LDA predicts that monoclinic Ga$_{2}$Al$_{2}$P$_{3}$As in Pm (uniaxial [100] strain of -0.8%) has an average electron effective mass of 0.29 m₀.
PBE predicts that orthorhombic RuSc$_{3}$C$_{4}$ in Immm has an electronic DOS in a window of about ±0.2 eV centered on the Fermi energy of 0.363 states/eV per atom.
r2SCAN predicts that ilmenite-type NiMnO$_{3}$ in R$\bar{3}$ (remark: not the ground state) has a directionally averaged hole effective mass (harmonic mean) of 1.731 m₀ and a maximum spin magnetic moment on a single atom of 3.022 μB. When it is measured, the ordered moment is 2.2 μB (for Mn, neutron diffraction).
revPBE gives rhombohedral Co$_{8}$Ge$_{5}$Si$_{3}$ in R3 an electronic DOS in a window of about ±0.4 eV centered on the Fermi energy of 0.463 states/eV per atom.
revPBE predicts that orthorhombic Bi$_{2}$Cu$_{2}$AgNi$_{3}$ in Pmm2 has an enthalpy of formation of 0.27 eV per atom.
MACE-MPA-0 (machine-learned potential) predicts that trigonal Ta$_{2}$ZrSi$_{3}$ in P$\bar{3}$m1 (remark: without LO-TO splitting) has a highest phonon wavenumber at q = 0 (without LO–TO splitting) of 351 cm-1.
PBEsol gives trigonal Cs$_{2}$TiF$_{6}$ (cesium hexafluorotitanate(IV)) in P$\bar{3}$m1 (same cell size and shape as Cs$_{2}$HfF$_{6}$) a mean nearest-neighbour distance of 2.174 angstrom and a ⟨d$_{NN}$⟩ (Ti site, 6-fold coordination) of 1.881 angstrom.
SevenNet-0 (machine-learned potential) gives BC2P in P2221 (-3.6% uniaxial strain along [100]) (remark: doubtful: it relaxed to a cell whose proportions differ from the given one's by over 8%) a volume of 8.0 Å³/atom.
MACE-MPA-0 (machine-learned potential) gives trigonal GaScCu$_{2}$O$_{4}$ in P$\bar{3}$m1 a volume of 12.4 Å³/atom.
PBEsol predicts that a two-dimensional crystal of GeSe (germanium(II) selenide) (isotropic in-plane strain of +1%) has an E$_{vac}$ − E$_{VBM}$ of 4.44 eV.
PET-OMat-S (machine-learned potential) predicts that rhombohedral Cd$_{5}$SSe$_{4}$ in R$\bar{3}$m (remark: without LO-TO splitting) has a highest phonon wavenumber at q = 0 (without LO–TO splitting) of 208 cm-1.
PBEsol predicts that monoclinic Cu$_{5}$In$_{3}$O$_{4}$ in C2/m (under 10 GPa pressure) has an electronic DOS in a window of about ±0.4 eV centered on the Fermi energy of 0.221 states/eV per atom.
PET-OMat-S (machine-learned potential) gives Ge3Hf3N8 in Pm a volume of 14.8 Å³/atom.
PBEsol predicts that LiCa3MgB3N6 in R-3m (+3.6% biaxial strain in the (0001) plane, other dimensions held) has a low-frequency dielectric constant of 27.4.
PBE predicts that AsBiO4 in Cmcm has a directionally averaged hole effective mass (harmonic mean) of 0.615 m₀, a modulus of rigidity (Hill average) of 26.51 GPa, a VRH Young's modulus of 67.62 GPa, a Poisson's ratio ν$_{H}$ in the Hill approximation of 0.276 and an aggregate compressional wave velocity V$_{P}$ of 3.804 km/s.
LDA predicts that orthorhombic Al$_{6}$CuPt$_{2}$Ti$_{3}$ in Imm2 ((010) plane strained biaxially by +3%) has a theoretical band gap E$_{g}$ of 0.00 eV.
r2SCAN gives trigonal Mo$_{3}$WHf$_{2}$N$_{6}$ in P3m1 (under 3 GPa pressure) a unit-cell parameter a of 2.915 angstrom, a lattice constant c of 17.14 angstrom, a D$_{calc}$ of 12.02 g/cm³, a mean nearest-neighbour distance of 2.198 angstrom, a d$_{min}$(W–first shell) of 2.185 angstrom and a distance from W to its farthest first-shell neighbor of 2.198 angstrom.
PET-OMat-S (machine-learned potential) gives orthorhombic SnPbSSe in Pmm2 (uniaxial [001] strain of -4.5%) a ΔE vs. the undeformed cell of 5.621 meV/atom and a longitudinal stress in uniaxial tension (+) or compression (−) of -1.417 GPa.
HSE06 predicts that Sn2Si3Ge5 in I-4m2 (+2.4% biaxial strain in the (001) plane, other dimensions held) has a theoretical direct gap E$_{g}$,dir of 0.610 eV.
GW (G0W0 from PBE) gives AgCuO in Cmcm a theoretical direct gap E$_{g}$,dir of 1.657 eV.
SCAN gives rhombohedral LiF$_{2}$H in R$\bar{3}$m ((0001) plane strained biaxially by -1%) a theoretical band gap E$_{g}$ of 9.19 eV.
LDA gives cubic RhFe$_{3}$N in Pm$\bar{3}$m ((111) plane strained biaxially by +0.8%) a unit-cell parameter a of 3.725 angstrom, a D$_{calc}$ of 9.141 g/cm³, a mean nearest-neighbour distance of 2.014 angstrom, a d$_{min}$(Rh–first shell) of 2.621 angstrom, a distance from Rh to its farthest first-shell neighbor of 2.646 angstrom and a lattice strain perpendicular to the (111) planes of -0.656 %.
PBEsol predicts that tetragonal AlNi$_{6}$Pd in P4/mmm has a net spin moment of 0.30 μB/atom.
optB88-vdW gives Fe7Ru in P-6m2 an enthalpy of formation of 0.08 eV per atom.
PBEsol gives orthorhombic monostrontium ruthenate (uniaxially strained by -3% along [001], zero transverse strain) an electronic DOS in a window of about ±0.4 eV centered on the Fermi energy of 0.811 states/eV per atom, a ΔE vs. the undeformed cell of 10.00 meV/atom and a longitudinal stress in uniaxial tension (+) or compression (−) of -8.818 GPa.
MACE-MPA-0 (machine-learned potential) gives trigonal GaCoNa$_{2}$O$_{4}$ in P$\bar{3}$m1 (under 10 GPa pressure) a volume of 9.7 Å³/atom.
PBE0@PBE predicts that trigonal Zn$_{8}$S$_{7}$Se in P3m1 (uniaxial [0001] strain of +1%) has a theoretical band gap E$_{g}$ of 3.58 eV.
r2SCAN predicts that tetragonal Ir$_{2}$GeSi$_{2}$ in I4/mmm ((001) plane strained biaxially by +1.5%) has an electronic DOS in a window of about ±0.2 eV centered on the Fermi energy of 0.397 states/eV per atom, a ΔE vs. the undeformed cell of 7.379 meV/atom and an average in-plane stress (σ$_{xx}$ + σ$_{yy}$)/2 (tensile > 0) of 4.639 GPa.
r2SCAN predicts that monoclinic VMgAsO$_{6}$ in Cm (uniaxial [001] strain of -0.75%) has a distance from As to its farthest first-shell neighbor of 1.869 angstrom and a mean lateral strain ε$_{lat}$ of 0.177 %.
rigid-ion Morse (force field) gives ZrTi3O8 in C222 (+1.2% shear strain between [100] and [010]) a ΔE vs. the undeformed cell of 0.328 meV/atom and a shear stress of 0.713 GPa.
PBE gives CuPt-ordered InGaAs2 in R3m (-0.5% biaxial strain in the (0001) plane) a volume of 26.5 Å³/atom.
PBEsol predicts that Ce2AsO2 in I4/mmm has a volume of 17.8 Å³/atom.